Computed values

Crystal & Case & Functional & Remark & IIR per cell (E ⊥ surface) [km/mol] \\
\hline
α-cristobalite SiO2(101) surface with 4.9 single silanol groups per nm² & band of the torsion of OH bonded to Si (mixed with the symmetric N-C stretch of CH3 bonded to N; rock of CH3 bonded to N; one mode per cell) at the reacting site after the step O-H* + SiMe2(NMe2)2 → O-SiMe(NMe2)2* + CH4, A_cell = 1.6 nm² & rev-vdW-DF2 & not checked against measurements; the product may have lower forms & 33 \\